First-principles data

MgRh2Te4 (space group C2/m)
functional: r2SCAN
net magnetization: 0.00 μB/atom

La3 N4 Th1 (space group R3m, #160)
functional: r2SCAN
net magnetization: 0.00 μB/atom

Ba2 Bi1 Nb1 O6 (space group Fm-3m, #225)
functional: r2SCAN
net magnetization: 0.00 μB/atom

Ba2SrPt (space group P3m1)
functional: r2SCAN
net magnetization: 0.00 μB/atom

InCl (space group Cm)
functional: r2SCAN
net magnetization: 0.00 μB/atom

Cu12 La7 O36 Sr5 (space group P-42m, #111)
functional: r2SCAN
net magnetization: 0.00 μB/atom

Gd5Ni3 (space group I4/mcm)
functional: r2SCAN
net magnetization: 4.85 μB/atom

As6 Bi1 K3 Se12 (space group P-3, #147)
functional: r2SCAN+rVV10
net magnetization: 0.00 μB/atom

potassium pentavanadate (K₃V₅O₁₄) (space group P31m, #157)
functional: r2SCAN
net magnetization: 0.00 μB/atom

In1 Pt2 Sn2 (space group P6₃/mmc, #194)
functional: r2SCAN
net magnetization: 0.00 μB/atom

In2 Pt1 (space group Fm-3m, #225)
functional: r2SCAN
net magnetization: 0.00 μB/atom

silver(I) nitrate (AgNO₃) (space group R-3c, #167)
functional: r2SCAN
net magnetization: 0.00 μB/atom

CsCl-type ZrPd
functional: r2SCAN
net magnetization: 0.00 μB/atom

alpha-strontium orthophosphate
functional: r2SCAN
net magnetization: 0.00 μB/atom

schiavinatoite (NbBO₄)
functional: r2SCAN+D4
net magnetization: 0.00 μB/atom

Bi1 O7 Pb1 Re1 (space group P-3, #147)
functional: r2SCAN+rVV10
net magnetization: 0.00 μB/atom